Within r2SCAN+rVV10, an isolated Sb adatom on Cu(100) is found to have a shortest distance to an Cu atom at the transition state of the lowest-barrier hop of 2.42 Å, a vertical distance above the clean surface's outermost atom at the saddle of the minimum-barrier hop of 1.93 Å, a QTAIM (Bader) charge at the saddle point of the lowest-barrier hop of 0.02 e and a magnitude of the adatom's Hirshfeld spin moment at the transition state of the lowest-barrier hop of 0.00 μB.